Q: What does r²SCAN+SOC give for zinc-blende SrO (space group F-43m)?
A: The energy relative to the rock-salt phase is 210.4 meV/atom.